{"formula": "ordered AgCd0.5Zn1.5GaS4", "sg": "P1", "case": "Cd_{Zn} center, 1a site (0.49, 0.83, 0.76), most favorable growth conditions for the defect", "xc": "r2SCAN with HSE06 band edges", "formation energy with Fermi level in mid gap [eV]": -0.02}
{"formula": "AuOF", "sg": "R-3", "case": "H_{i} center", "xc": "DD-RSH-CAM", "remark": "further charges may be stable", "transition level above valence band (+1/0) [eV]": 2.72, "transition level below conduction band (+1/0) [eV]": 2.49}
{"formula": "Zr3GeO8", "sg": "I-42m", "case": "Nb_{Zr} center, on the 2a site, fractional coordinates 0, 0, 0", "xc": "DD-RSH-CAM", "zero phonon line (hole capture at charge 0) [eV]": 3.60, "relaxation energy (hole capture at charge 0) [eV]": 0.89, "mean phonon energy (hole capture at charge 0) [meV]": 76, "lower bound on the Huang Rhys factor (hole capture at charge 0)": 11.6, "classical barrier to nonradiative capture (hole capture at charge 0) [eV]": 2.08, "emission peak if radiative (hole capture at charge 0) [eV]": 2.71}
{"formula": "ScVO2(SeO3)2", "sg": "P2_1/c", "case": "Mg_{Sc} center", "xc": "r2SCAN with HSE06 band edges", "remark": "further charges may be stable", "transition level above valence band (0/-1) [eV]": 1.04, "transition level below conduction band (0/-1) [eV]": 2.92}
{"formula": "MnPdTeO6", "sg": "P-31c", "case": "(0001) surface plane, terminated by a half layer of Mn over 3 O, from the bulk band edges", "xc": "r2SCAN+U", "electron affinity [eV]": 5.0}
{"formula": "diamond-cubic germanium", "sg": "Fd-3m", "case": "S_{i} diffusion, q = 0", "xc": "HSE", "migration barrier (in all three dimensions) [eV]": 1.54}
{"formula": "barium aluminum niobate (Ba2AlNbO6)", "sg": "Fm-3m", "case": "V_{Ba} center, growth conditions giving the lowest defect formation energy", "xc": "r2SCAN with HSE06 band edges", "remark": "further charges may be stable", "formation energy with Fermi level at valence band top (charge +2) [eV]": 4.08, "formation energy with Fermi level at valence band top (charge 0) [eV]": 5.50, "formation energy with Fermi level at valence band top (charge -1) [eV]": 5.62, "formation energy with Fermi level at valence band top (charge -2) [eV]": 6.21}
{"formula": "ordered AgInTe1.5S0.5", "sg": "C2", "case": "V_{S} center", "xc": "HSE", "remark": "further charges may be stable", "transition level above valence band (+2/0) [eV]": 0.18, "transition level below conduction band (+2/0) [eV]": 0.89, "transition level above valence band (0/-1) [eV]": 1.00, "transition level below conduction band (0/-1) [eV]": 0.07}